According to r2SCAN molecular dynamics, a recoil event initiated on the nitrogen sublattice of AlN [P6₃mc, no. 186] (B4 (wurtzite) structure, knock-on atom with 4 bonds to Al, 192-atom box at 0 K, knock-on direction [0.11 0.08 -0.19 -1], 10° from aiming at a first neighbour, Al atom at forward distance 1.9 Å and lateral offset 0.3 Å, one simulation with 51.4 eV initial kinetic energy) has a distance of the primary knock-on atom (PKA) from its initial position at 294.3 fs of 2.79 Å.